DFT results

According to r²SCAN, Ga7Ta8ReF48 [P1, #1] has a density of 4.93 g/cm³, an energy above competing phases of 123 meV/atom and a cohesive energy of 5.06 eV/atom.
According to r²SCAN, Ti2AlN [P6_3/mmc, #194] has a density of 4.34 g/cm³, an energy above competing phases of -30 meV/atom, a cohesive energy of 5.73 eV/atom and a states at Fermi level of 0.46 per eV per atom. Experiment gives it a density of 4.3 g/cm³ (H phase, from X-ray lattice parameters).
According to r²SCAN, K3TaTe2Se2 [Pnma, #62] has a density of 3.98 g/cm³, an energy above competing phases of -11 meV/atom and a cohesive energy of 3.68 eV/atom.
According to r²SCAN, HfSi2O6 [C2/c, #15] has a density of 4.82 g/cm³, an energy above competing phases of 50 meV/atom and a cohesive energy of 6.90 eV/atom.
At the r²SCAN level, Zn2InPN4 [Pmn21] shows a density of 6.00 g/cm³, an energy above competing phases of -23 meV/atom and a cohesive energy of 3.94 eV/atom.
At the r²SCAN+rVV10 level, Bi9In27Te18F [I-4m2, #119] (without spin polarization) shows a density of 7.50 g/cm³, a cohesive energy of 2.86 eV/atom and a states at Fermi level of 0.291 per eV per atom.
According to vdW-DF3-opt2, SnTe [Pnma, #62] has a density of 6.42 g/cm³ and an energy above competing phases of 28 meV/atom. When SnTe (Fm-3m) is measured, the density is 6.45 g/cm³ (298 K).
At the r²SCAN level, Y12Re5C15 [P-62m] shows a density of 7.10 g/cm³, an energy above competing phases of 4 meV/atom, a cohesive energy of 6.80 eV/atom and a states at Fermi level of 0.19 per eV per atom.